[r²SCAN+rVV10] Tl3TbBi2S6 [C2/m]: electron effective mass along an axis tilted 7 degrees from [10−1] = 0.19 m_e, electron effective mass along b = 0.35 m_e, electron effective mass along an axis tilted 13 degrees from [101] = 0.37 m_e
[DFT-r2SCAN] Ca3Ag4In4 [Immm]: Ag–In nearest-neighbor distance = 2.77 angstrom, Ca–Ag nearest-neighbor distance = 3.29 angstrom